Calculated properties

When a film with its surfaces parallel to the (110) planes of GaSb (thickness: approx. 11 Å) is calculated with HSE06@PBE, the calculated bandgap energy is 0.9 eV.
When Hf2SSe3 (#164) is calculated with LDA (remark: doubtful: the gap is so narrow that the bands may be inverted), the reciprocal of the direction-averaged inverse hole effective mass is 0.419 mₑ.
When neutral O in an interstitial position in AuSn4 (#15) (30-atom simulation cell) is calculated with optB88-vdW, the mean density of states in a window of roughly ±0.4 eV centred on EF is 0.405 states/eV per atom.
We ran PBEsol on a neutral Pt monovacancy in AgPt2Zn (#47) (in-plane biaxial strain of +1%, (100)-oriented ({100} in the tetragonal setting), supercell size 32 atoms) and found that its mean outward NN displacement Δr around the defect is -0.036 Å and its largest atomic shift in the host crystal is 0.149 Å.